monoclinic Be2Sn2P3Bi (C2); LAK; hole effective mass mh* harmonically averaged over directions 0.176 m_e
orthorhombic CaPbHf2O6 (Imm2); DFT-PBEsol; hole effective mass mh* harmonically averaged over directions 1.728 m_e
cubic CsVCl6 (F-43m); DFT (r2SCAN) (remark: doubtful); hole effective mass mh* harmonically averaged over directions 2.316 m_e
orthorhombic LiAgSe (Cmme); rSCAN; hole effective mass mh* harmonically averaged over directions 0.491 m_e
triclinic AgZn2I5 (P1); DFT (r2SCAN) (remark: doubtful); hole effective mass mh* harmonically averaged over directions 2.676 m_e
orthorhombic Cd4BeSe2Te3 (Imm2); DFT (r2SCAN); hole effective mass mh* harmonically averaged over directions 0.274 m_e
trigonal TiSi2C3 (P3m1); DFT (LDA) (remark: doubtful); hole effective mass mh* harmonically averaged over directions 0.727 m_e
cubic TiRuAl2 (F-43m); DFT (r2SCAN); hole effective mass mh* harmonically averaged over directions 0.593 m_e; G_VRH 62.84 GPa; Young's modulus (Voigt–Reuss–Hill average) 168.4 GPa; single-crystal elastic constant C11 203.1 GPa; single-crystal elastic constant C12 161.0 GPa
TiHfS3Se (P3m1); r2SCAN+rVV10 (remark: doubtful: the gap is so narrow that the bands may be inverted); hole effective mass mh* harmonically averaged over directions 0.166 m_e
rhombohedral zinc cyanamide (ZnCN2) (R-3m); mBJ (remark: doubtful); hole effective mass mh* harmonically averaged over directions 0.987 m_e
rhombohedral SiBiSe3 (R-3); rVV10; hole effective mass mh* harmonically averaged over directions 0.267 m_e; G_VRH 14.54 GPa; Young's modulus (Voigt–Reuss–Hill average) 37.51 GPa; single-crystal elastic constant C11 73.25 GPa; single-crystal elastic constant C12 27.71 GPa
rhombohedral BaSc2HfO6 (R3); OFR2 (remark: doubtful); hole effective mass mh* harmonically averaged over directions 3.082 m_e
Cs3SO4F (P-43m); DFT (r2SCAN) (remark: doubtful); hole effective mass mh* harmonically averaged over directions 2.942 m_e
orthorhombic calcium trisulfide (CaS3) (Aea2); BEEF-vdW; hole effective mass mh* harmonically averaged over directions 0.815 m_e; highest zone-center phonon frequency of the computed cell 468.9 cm^-1
monoclinic NaMg2InSe3S (Cm); DFT-PBEsol (remark: doubtful); hole effective mass mh* harmonically averaged over directions 0.614 m_e
Si3GeTe4I4 (P1); rVV10 (remark: doubtful: it relaxed to a cell whose proportions differ from the given one's by over 8%); hole effective mass mh* harmonically averaged over directions 0.218 m_e; G_VRH 10.24 GPa; Young's modulus (Voigt–Reuss–Hill average) 26.29 GPa; highest zone-center phonon frequency of the computed cell 449.9 cm^-1; SiTeI–GeTeI mixing energy (C2/m endmembers as reference) 2.884 meV/atom; polycrystalline Poisson's ratio ν (Hill average) 0.284
orthorhombic barium azide (BaN6) (Fddd); DFT (r2SCAN) (remark: doubtful); hole effective mass mh* harmonically averaged over directions 4.302 m_e
SrLaNS (R3m); DFT (r2SCAN); hole effective mass mh* harmonically averaged over directions 1.304 m_e
monoclinic Sn2Pb3Se6 (C2); hybrid DFT (HSE06) (remark: doubtful); hole effective mass mh* harmonically averaged over directions 0.425 m_e
orthorhombic Ca2ZnO3 (Immm); DFT (r2SCAN); hole effective mass mh* harmonically averaged over directions 1.908 m_e
Fr2NaScBr2Cl4 (I4/mmm); TASK; hole effective mass mh* harmonically averaged over directions 1.743 m_e
rhombohedral TlKF2 (R-3m); DFT (LDA) (remark: doubtful); hole effective mass mh* harmonically averaged over directions 3.555 m_e
tetragonal CdInGaSnAs4 (I-4); HISS; hole effective mass mh* harmonically averaged over directions 0.115 m_e; CdIn2SnAs4–CdGa2SnAs4 mixing energy (I-42m endmembers as reference) -2.380 meV/atom
trigonal CsYBiH (P3m1); DFT (LDA) (remark: doubtful); hole effective mass mh* harmonically averaged over directions 1.096 m_e